Computed values

Formula & Symmetry & System & Theory & Remark & Result \\
\hline
Ti$_4$CuGaN$_2$ & P$\bar{6}$m2 & neutral native Cu interstitial (Cu$_\text{i}$), 32-atom cell, from the pure elements & r²SCAN & - & formation energy -0.2 eV \\
V3Ga2C & P4132 & Al substituting for Ga, 1 in 8 & LDA & doubtful: it includes the strain energy of another functional's geometry & ΔE$_{sub}$ -0.1 eV \\